Calculated properties

When a neutral Ce vacancy (20-fold site) in CeNiB4 (space group I4/mmm) (24-atom cell, from the pure elements) is calculated with PBEsol, the formation energy E_f is 6.12 eV.